Calculated properties

## zinc-blende InAs (F-43m)
r2SCANh results
net magnetization: 0.0 Bohr magnetons per atom

## ScMg2Zn (F-43m)
r²SCAN results
formation energy: -0.1 eV atom⁻¹

## In2GeSe (I-42d), arsenic substitutional on germanium (As_Ge)
a hydrogen-like model (on r2SCAN's band mass) results
remark: a hydrogen-like estimate
min(E_T − E_V, E_C − E_T) for the deepest defect level in HSE06: 0.00 eV
arsenic donor binding energy below the conduction band edge with the HSE06 hybrid functional: 0.00 eV

## Ga2Se5 (C2)
r2SCAN+rVV10 results
bulk modulus: 20 GPa

## V6FeSi (Pm-3)
r²SCAN results
mass per unit volume: 6.42 g/cm^3
energy above the lowest-energy combination of other phases: 17 meV atom⁻¹
atomization energy per atom: 4.95 eV atom⁻¹
density of states at the Fermi level: 0.87 per eV per atom

## Y2Ti3O8Cl2 (Pbcn)
r²SCAN results
net magnetization: 0.0 Bohr magnetons per atom

## ordered Cd0.25Zn0.75Te (P-43m), (110) facet, atoms: as cut
band alignment in G0W0 (on r2SCAN's bands) results
G₀W₀ ionisation potential (IP): 5.93 eV
E_vac − E_CBM (G_0W_0): 3.65 eV

## Sr2Zr7O16 (R-3), chlorine in an interstitial position (Cl_i)
the study of a defect (r2SCAN, against HSE06's band edges) results
ΔH_f of the defect at E_F = E_VBM + E_g/2 in its most favorable growth limit: 3.74 eV
interstitial formation energy at mid-gap (elemental reference): 2.31 eV

## cubic double perovskite Ba2ZnWO6
HSE06 results
theoretical lowest direct bandgap: 4.56 eV

## Ho4Ge5Si2 (P2/m)
r²SCAN results
remark: 4f moments left out
net magnetization: 0.0 Bohr magnetons per atom

## AgCdGaTe3 (C2221), (301) facet
r2SCAN+rVV10 results
surface energy per unit area: 0.4 J/m^2

## In2GeTe4 (I-4)
HSEsol results
formation energy: -0.2 eV atom⁻¹